Calculated properties

| formula | system | functional | remark | result |
|---|---|---|---|---|
| lone rhodium (Rh) atom on free-standing pristine monolayer 1H-MoS2, lattice stretched 6% in both in-plane directions | - | rev-vdW-DF2 on r²SCAN+rVV10 geometries | not checked against measurements; a trap on the path costs more to leave | penetration barrier through the sheet from the landing site 1.16 eV |
| 1L-SnTe in the SnS-type phase | at -2% strain along the zigzag axis with the other axis held, relaxed from a polar start | PBEsol with spin-orbit coupling | not checked against measurements; it has no polar well | valence band maximum relative to the vacuum above (at 0.80 of the way from Γ to X) -3.746 eV; CBM at 0.80 of Γ→Y vs. vacuum (top surface) -3.542 eV |
| Ge-doped polar orthorhombic (Pca2_1) ZrO2 with Ge on 6.25% of the cation sites and uncompensated vacancies on 3.12% of the O sites | stress-free, one quasi-random Zr30Ge2O62 cell, single domain, axis 1 the long one and 3 along the polarization as counted from fluorite | DFT-LDA | not checked against measurements | second-order elastic constant C44 77 GPa; second-order elastic constant C55 78 GPa; second-order elastic constant C66 102 GPa |
| fcc Cu(100) with 7.8 nm⁻² of H, randomly deposited and then annealed | mean of 2 samples, 102 Å² surface cell | LAK + Boltzmann transport | the same calculation in r2SCAN missed its lab check; the samples are probably one ordered structure | 1 - p (0 for a specular surface) 0.749; slope of film resistivity versus inverse thickness per surface, thick-film limit 8.54 μΩ cm nm |
| V_Te–N_Te vacancy–substitution complex, coplanar, in isolated monolayer 2H-MoTe2 | - | r²SCAN+rVV10 | not checked against measurements | neutral-state formation energy with gaseous N2 and solid tellurium as the reference phases 3.27 eV |
| SiCl3N(CH3)2 adspecies on the Si termination of CoSi2(111) | - | optB88-vdW//rev-vdW-DF2 | the same calculation in rev-vdW-DF2 missed its lab check on binding energies | Gibbs adsorption energy within the harmonic approximation at 200 °C and 10 Pa 0.59 eV; Gibbs adsorption energy within the harmonic approximation at 300 °C and 10 Pa 0.86 eV; Gibbs adsorption energy within the harmonic approximation at 400 °C and 10 Pa 1.13 eV |
| CO/ε-TaN(10-11) (N-terminated surface) | - | r²SCAN+rVV10//rev-vdW-DF2 | the same calculation in rev-vdW-DF2 missed its lab check on binding energies | Gibbs adsorption energy within the harmonic approximation at 200 °C and 10 Pa -0.91 eV; Gibbs adsorption energy within the harmonic approximation at 300 °C and 10 Pa -0.66 eV; Gibbs adsorption energy within the harmonic approximation at 400 °C and 10 Pa -0.40 eV |
| Pt (111), bare | reaction Ru(tmm)(CO)3 → C7H5O3Ru* + H* (by C-H scission; Ru(tmm)(CO)3 = tricarbonyl(trimethylenemethane)ruthenium) at a full inhibitor layer of aniline (bound by aniline → aniline*; 1.8 per nm²), 1.67 nm² cell, gas at 10 Pa | transition-state theory on rev-vdW-DF2//r²SCAN+rVV10 | not checked against measurements; from a constrained structure, not a true saddle; no path to this product was searched; the inhibitors move aside, over an unknown barrier; the top may be a constrained point on the way into the layer; with estimated vibrations | log₁₀ of the net reaction rate per surface site (s⁻¹) at 150 °C, side reactions ignored -5.3; log₁₀ of the net reaction rate per surface site (s⁻¹) at 250 °C, side reactions ignored -4.6; log₁₀ of the net reaction rate per surface site (s⁻¹) at 350 °C, side reactions ignored -4.1 |
| InGaZnO4 (amorphous, low density, 5.53 g/cm³) | O atom (bonded to 1 In, 1 Ga and 2 Zn; 3.27 Å from the defect) at an O vacancy (charge +2; the missing O was bonded to 2 In and 1 Ga; nearest metals In at 2.5 Å, Ga at 3.0 Å, In at 3.0 Å, Zn at 3.1 Å and In at 3.3 Å) | LAK on r²SCAN geometries | such values missed their lab check; a learned potential made the glass | ¹⁷O C_Q 2.49 MHz |
| amorphous CaMgSi2O6 network | reaction Mg-O + H2O → Mg-OH + H-O of one molecule with one Mg-O bond, at one 1.97 Å bond picked as typical, with the attacked Mg bonded to 6 O, and the leaving O to 1 Si, 1 Mg and 1 Ca at angles of 101° and 129° to the bond | PBE0-D3(BJ) on r²SCAN+rVV10 geometries | a learned potential made the glass | calculated electronic gap of the cell at k = 0 before the gas molecule enters 6.39 eV; calculated Eg (supercell, Γ, pre-reaction complex) 6.45 eV |
| amorphous ternary oxide containing gallium and zinc in a mole ratio of 1 to 2 | O atom (neighbours Ga at 1.86 Å (which has 4 O), Zn at 1.99 Å (3 O), Zn at 2.00 Å (4 O), Zn at 2.03 Å (3 O); 2.91 Å from the defect) at an O vacancy (charge +1; the missing O was bonded to 4 Zn; nearest metals Zn at 1.8 Å, Zn at 2.2 Å, Zn at 2.2 Å, Zn at 2.5 Å and Zn at 3.3 Å) | LAK on r²SCAN geometries | not checked against measurements; a learned potential made the glass; it may ionize in a larger cell; this form is never the stable one in HSE06 | contact hyperfine parameter for O-17 -134 MHz; ¹⁷O hyperfine tensor eigenvalue closest to zero -127 MHz; intermediate-magnitude ¹⁷O A-tensor principal component -127 MHz; largest-magnitude ¹⁷O A-tensor principal component -148 MHz |
| interfacial Mg in the Mo(110)/Si3N4(0001) coincidence interface (beta polymorph of Si3N4) | one solute atom per 1.05 nm², matched at 15:2 surface cells, rotated by 19.5°, Si3N4 strained by 3.6% and 1.5% | DFT (PBEsol) | not checked against measurements; an idealized interface, with no sites tried inside the Si3N4 | lowest segregation energy, referenced to a substitutional site in bulk Mo (negative values favour segregation) -1.31 eV |
| gaseous AlC5Cl2H11O2, the monomer of Al2(mmp)2Cl4 | from the crystal with space group P21/c, 2 formula units per primitive cell, hypothetical packing copied from the Ga analogue | rev-vdW-DF2 | - | dipole moment 6.46 D |
| N dangling bond bonded to two Si and one Al, close to the interface of Si3N4 on polar Al0.25Ga0.75N faces | 1.2 Å into the amorphous Si3N4 from interface 1, the metal face, (0001), of Al0.25Ga0.75N against Si3N4, total charge 0, reaction: N-H + H′2 → N-H′ + HH′ | HSE06 hybrid DFT | one path at one site in one model; an end point may not be fully relaxed; the path dips below its end; not checked against measurements | final-state energy relative to the isolated neutral passivated site and gas-phase H2 1.26 eV |
| Mo (110), bare | reaction [C6H17N2Si]* + Mo(CO)6 → [C6H17N2Si]Mo(CO)5* + CO at a full inhibitor layer of bis(dimethylamino)dimethylsilane (bound by SiMe2(NMe2)2 → SiC6H17N2* + ½ H2; 2.0 per nm²), 1.54 nm² cell, gas at 10 Pa | transition-state theory on r²SCAN+rVV10 | not checked against measurements; an unconfirmed saddle; other bonds change too; with estimated vibrations | log₁₀ of the net reaction rate per surface site (s⁻¹) at 150 °C, side reactions ignored -20.6; log₁₀ of the net reaction rate per surface site (s⁻¹) at 250 °C, side reactions ignored -17.1; log₁₀ of the net reaction rate per surface site (s⁻¹) at 350 °C, side reactions ignored -14.7 |
| bare W(110) | HfCl4 adsorbed on a full inhibitor layer of bis(dimethylamino)dimethylsilane (bound by SiMe2(NMe2)2 → SiC4H12N* + C2H6N*; 1.3 per nm²), less one molecule per cell,, 1.48 nm² cell | r²SCAN+rVV10 | not checked against measurements | non-dissociative adsorption energy (negative if bound) -2.94 eV |
| VF5 → VF4 + F (gas phase) | - | PBE0-D3(BJ)//ωB97X-D3(BJ) | not checked against measurements; a structure keeps a stray imaginary mode | energy required to break the bond at T = 0 K 2.52 eV |
| fcc Ir(111) with 0.5 ML of Ir adatoms on random lattice sites | mean of 2 samples, 102 Å² surface cell | r2SCAN meta-GGA | not checked against measurements | k∥-conserving fraction of electron reflection 0.22; interband reflection probability of electrons 0.52 |
| clean (001) face of TiSi2 in the C54 structure | Cl atom (bonded to B, and to Ti of the surface; one of 3 alike) of intact adsorbed BCl3, coverage 0.64 per nm² | r²SCAN+rVV10 | the thin slab distorts; the surface is metastable, as it has a lower form | Cl–B bond length 1.91 Å; distance from adsorbate Cl to the bonded surface Ti atom 2.62 Å; vertical distance above the highest heavy atom of the adsorbate-free surface 2.5 Å |
| one In atom on free-standing monolayer h-BN with a single N vacancy | - | r²SCAN+rVV10 | this method missed its lab check | binding energy at the most stable site, relative to the free atom (positive = bound) 1.76 eV; transition-state energy for penetration relative to the free atom 3.27 eV; energy relative to bulk In at its deepest site 0.89 eV; relative energy of the pass-through transition state (zero: In atom in its bulk) 5.91 eV; energy change from an adatom on the pristine sheet to the most stable site -1.44 eV; saddle-point energy for permeation through the sheet, relative to an adatom on the pristine sheet 3.59 eV |
| stack of Al2O3 on As-terminated GaAs(001) | interface 1, the upper As-terminated (001) face of GaAs against Al2O3 | HISS | one small model of the interface; the same calculation in HSE06 missed its lab check | valence band edge of GaAs relative to that of amorphous Al2O3 4.58 eV; conduction band step going from GaAs up to amorphous Al2O3 0.30 eV |
| bare (111)-oriented aluminum surface | surface Al atom (bonded to 9 Al, and to W of the adsorbate; level with the adsorbate-free surface's top heavy atom; Al-Al 2.78 to 2.86 Å, Al-adsorbate W 3.11 Å) beside reacted WF6 (split into F5W (on Al) and F (on Al)), coverage 0.91 per nm² | RPBE ΔSCF on r²SCAN+rVV10 geometries | its lab check passed, but had no case like this; other products may be lower | Al 2p3/2 core-level binding energy relative to EF (calibrated against one experimental peak) 72.56 eV; XPS chemical shift of Al 2p3/2 from the substrate component -0.08 eV |
| amorphous ternary oxide containing indium and gallium in a mole ratio of 1 to 2 | O atom (bonded to 3 Ga; 2.92 Å from the defect) (the lower in coupling of 2 such) at an O vacancy holding two H (charge +2; as one H on metal and a hydroxyl; the missing O was bonded to 1 In and 2 Ga; nearest metals Ga at 1.8 Å, In at 2.1 Å, Ga at 2.2 Å, In at 3.3 Å and Ga at 3.6 Å) | HSE06 on r²SCAN geometries | such values missed their lab check; a learned potential made the glass; the structure isn't a minimum in HSE06 | ¹⁷O C_Q 6.38 MHz |
| single gas-phase pair of neutral F and Hg atoms | lowest electronic state found, relative to the separate atoms | scalar-relativistic ωB97M-V | not checked against measurements | interaction potential at an internuclear distance of 2 Å -1.597 eV |